According to PET-MAD-S 1.6 (machine-learned potential), LiInTe2 (R-3m) has a modulus of rigidity (Hill average) of 23.47 GPa, a VRH-averaged elastic modulus E of 57.18 GPa, a second-order elastic constant C11 of 69.09 GPa, a second-order elastic constant C12 of 22.17 GPa, a second-order elastic constant C13 of 17.18 GPa and a second-order elastic constant C33 of 55.74 GPa. At the DFT (r2SCAN) level, CdO (P63/mmc) shows a modulus of rigidity (Hill average) of 24.82 GPa, a VRH-averaged elastic modulus E of 69.66 GPa, an energy relative to the rock-salt phase of 49.86 meV atom⁻¹, a Poisson's ratio νH in the Hill approximation of 0.404, a longitudinal sound velocity vl (polycrystalline) of 4.725 km s⁻¹ and a polycrystalline shear wave velocity of 1.900 km s⁻¹. At the PET-MAD-S 1.6 (machine-learned potential) level, NbMo5PtIr (Pmm2) shows a modulus of rigidity (Hill average) of 73.04 GPa, a VRH-averaged elastic modulus E of 195.2 GPa, a Poisson's ratio νH in the Hill approximation of 0.336, a longitudinal sound velocity vl (polycrystalline) of 4.830 km s⁻¹, a polycrystalline shear wave velocity of 2.400 km s⁻¹ and a θD from the mean sound velocity of 320.1 K. At the GFN1-xTB (tight binding) level, MgPb3Se3Te (R3m) shows a modulus of rigidity (Hill average) of 19.14 GPa, a VRH-averaged elastic modulus E of 50.73 GPa, a second-order elastic constant C11 of 105.5 GPa, a second-order elastic constant C12 of 68.40 GPa, a second-order elastic constant C13 of 31.24 GPa and a second-order elastic constant C33 of 41.27 GPa. According to PET-MAD-S 1.6 (machine-learned potential), Cs4Br2IClF4 (Amm2) has a modulus of rigidity (Hill average) of 7.19 GPa, a VRH-averaged elastic modulus E of 19.14 GPa, a maximum zone-centre vibrational frequency of the computational cell of 329.5 1/cm, a ΔH_mix relative to Cs2BrClF2 (I4mm) and Cs2BrIF2 (I4mm) of 4.035 meV atom⁻¹, a Poisson's ratio νH in the Hill approximation of 0.330 and a longitudinal sound velocity vl (polycrystalline) of 2.634 km s⁻¹. At the DFT (PBEsol) level, HgSnN2 (I-42d) shows a modulus of rigidity (Hill average) of 40.73 GPa, a VRH-averaged elastic modulus E of 110.3 GPa, a second-order elastic constant C11 of 157.0 GPa, a second-order elastic constant C12 of 112.1 GPa, a second-order elastic constant C13 of 109.7 GPa and a second-order elastic constant C33 of 153.9 GPa. At the DFT (r2SCAN) level, CsBe2Cl5 (C2) shows a modulus of rigidity (Hill average) of 9.42 GPa, a VRH-averaged elastic modulus E of 23.01 GPa, a Poisson's ratio νH in the Hill approximation of 0.221, a longitudinal sound velocity vl (polycrystalline) of 3.150 km s⁻¹, a polycrystalline shear wave velocity of 1.885 km s⁻¹ and a θD from the mean sound velocity of 210.5 K. According to PET-OMat-S (machine-learned potential), Y2Zn2Te (P-6m2) has a modulus of rigidity (Hill average) of 34.67 GPa, a VRH-averaged elastic modulus E of 87.15 GPa, a second-order elastic constant C11 of 109.8 GPa, a second-order elastic constant C12 of 35.14 GPa, a second-order elastic constant C13 of 43.32 GPa and a second-order elastic constant C33 of 78.58 GPa. According to MACE-MPA-0 (machine-learned potential), YAuC2 (Amm2) has a modulus of rigidity (Hill average) of 41.17 GPa, a VRH-averaged elastic modulus E of 109.7 GPa, a Poisson's ratio νH in the Hill approximation of 0.332, a longitudinal sound velocity vl (polycrystalline) of 4.309 km s⁻¹, a polycrystalline shear wave velocity of 2.160 km s⁻¹ and a θD from the mean sound velocity of 295.3 K. At the DFT (PBEsol) level, YScIn2N4 (I-4m2) shows a modulus of rigidity (Hill average) of 101.3 GPa, a VRH-averaged elastic modulus E of 255.7 GPa, a second-order elastic constant C11 of 283.6 GPa, a second-order elastic constant C12 of 104.3 GPa and a second-order elastic constant C13 of 132.4 GPa. At the PET-OMAD-S (machine-learned potential) level, B3PAsSb (Cm) shows a modulus of rigidity (Hill average) of 98.13 GPa, a VRH-averaged elastic modulus E of 236.8 GPa, a Poisson's ratio νH in the Hill approximation of 0.207, an estimated Vickers hardness (empirical correlation) of 14.82 GPa, a longitudinal sound velocity vl (polycrystalline) of 7.209 km s⁻¹ and a polycrystalline shear wave velocity of 4.384 km s⁻¹. At the PET-OMAD-S (machine-learned potential) level, ordered Mg0.8Hg0.2S0.2Te0.8 (R3m) shows a modulus of rigidity (Hill average) of 11.92 GPa, a VRH-averaged elastic modulus E of 32.45 GPa, a second-order elastic constant C11 of 57.60 GPa, a second-order elastic constant C12 of 31.53 GPa, a second-order elastic constant C13 of 26.02 GPa and a second-order elastic constant C33 of 67.22 GPa. At the MACE-MPA-0 (machine-learned potential) level, PtPbBiO6 (P312) shows a modulus of rigidity (Hill average) of 32.49 GPa, a VRH-averaged elastic modulus E of 80.18 GPa, a second-order elastic constant C11 of 140.7 GPa, a second-order elastic constant C12 of 65.60 GPa, a second-order elastic constant C13 of 24.98 GPa and a second-order elastic constant C33 of 41.76 GPa. At the PET-OMat-S (machine-learned potential) level, CuGaSeS (Cc) shows a modulus of rigidity (Hill average) of 31.15 GPa, a VRH-averaged elastic modulus E of 80.86 GPa, a maximum zone-centre vibrational frequency of the computational cell of 318.3 1/cm, a ΔH_mix relative to CuGaSe2 (I-42d) and CuGaS2 (I-42d) of 4.683 meV atom⁻¹, a Poisson's ratio νH in the Hill approximation of 0.298 and a longitudinal sound velocity vl (polycrystalline) of 4.708 km s⁻¹. According to GFN1-xTB (tight binding), Ga2AlP2As (Imm2) has a modulus of rigidity (Hill average) of 35.37 GPa, a VRH-averaged elastic modulus E of 89.52 GPa, a Poisson's ratio νH in the Hill approximation of 0.265, an estimated Vickers hardness (empirical correlation) of 5.342 GPa, a longitudinal sound velocity vl (polycrystalline) of 5.428 km s⁻¹ and a polycrystalline shear wave velocity of 3.068 km s⁻¹. At the DFT (PBEsol) level, CsCdGaCl6 (P312) shows a modulus of rigidity (Hill average) of 6.66 GPa, a VRH-averaged elastic modulus E of 17.81 GPa, a second-order elastic constant C11 of 34.00 GPa, a second-order elastic constant C12 of 17.93 GPa and a second-order elastic constant C13 of 11.43 GPa. At the DFT (PBEsol) level, In5GaNP4As (R3) shows a modulus of rigidity (Hill average) of 34.18 GPa, a VRH-averaged elastic modulus E of 88.77 GPa, a second-order elastic constant C11 of 124.4 GPa, a second-order elastic constant C12 of 55.63 GPa, a second-order elastic constant C13 of 40.38 GPa and a second-order elastic constant C33 of 140.2 GPa. According to DFT (PBEsol), Cd2Sn2As3Sb (C2) has a modulus of rigidity (Hill average) of 22.03 GPa, a VRH-averaged elastic modulus E of 57.81 GPa, a Poisson's ratio νH in the Hill approximation of 0.312, a longitudinal sound velocity vl (polycrystalline) of 3.759 km s⁻¹, a polycrystalline shear wave velocity of 1.965 km s⁻¹ and a θD from the mean sound velocity of 212.0 K. At the PET-OMAD-S (machine-learned potential) level, CsZnInBr6 (P312) shows a modulus of rigidity (Hill average) of 5.88 GPa, a VRH-averaged elastic modulus E of 15.61 GPa, a second-order elastic constant C11 of 29.60 GPa, a second-order elastic constant C12 of 13.47 GPa, a second-order elastic constant C13 of 10.17 GPa and a second-order elastic constant C33 of 16.64 GPa. According to DFT (PBEsol), ordered Na2Se0.5S0.5 (P4/mmm) has a modulus of rigidity (Hill average) of 16.86 GPa, a VRH-averaged elastic modulus E of 42.10 GPa, a maximum zone-centre vibrational frequency of the computational cell of 241.4 1/cm, a ΔH_mix relative to Na2S (Fm-3m) and Na2Se (Fm-3m) of 4.130 meV atom⁻¹, a Poisson's ratio νH in the Hill approximation of 0.249 and a longitudinal sound velocity vl (polycrystalline) of 4.664 km s⁻¹. At the DFT (r2SCAN) level, Cu2CrInO4 (C2/m) (remark: not the ground state) shows a modulus of rigidity (Hill average) of 48.96 GPa, a VRH-averaged elastic modulus E of 132.9 GPa, a maximum zone-centre vibrational frequency of the computational cell of 731.8 1/cm, a maximum site-projected spin moment of 2.644 μB, a Poisson's ratio νH in the Hill approximation of 0.357 and a longitudinal sound velocity vl (polycrystalline) of 6.036 km s⁻¹. According to PET-OMAD-S (machine-learned potential), Ba2Pt2SnSbGe4 (Amm2) has a modulus of rigidity (Hill average) of 33.41 GPa, a VRH-averaged elastic modulus E of 87.28 GPa, a maximum zone-centre vibrational frequency of the computational cell of 219.8 1/cm, a ΔH_mix relative to BaPtSnGe2 (I4mm) and BaPtSbGe2 (I4mm) of -3.591 meV atom⁻¹, a Poisson's ratio νH in the Hill approximation of 0.306 and a longitudinal sound velocity vl (polycrystalline) of 3.723 km s⁻¹. According to DFT (PBEsol), Cs2CaMnBr6 (P-3m1) has a modulus of rigidity (Hill average) of 4.36 GPa, a VRH-averaged elastic modulus E of 11.58 GPa, a second-order elastic constant C11 of 23.61 GPa, a second-order elastic constant C12 of 7.86 GPa, a second-order elastic constant C13 of 2.63 GPa and a second-order elastic constant C33 of 27.82 GPa. At the DFT (r2SCAN) level, MgSnP2 (I-42d) shows a modulus of rigidity (Hill average) of 29.84 GPa, a VRH-averaged elastic modulus E of 77.39 GPa, a second-order elastic constant C11 of 89.59 GPa, a second-order elastic constant C12 of 49.19 GPa, a second-order elastic constant C13 of 51.70 GPa and a second-order elastic constant C33 of 86.37 GPa.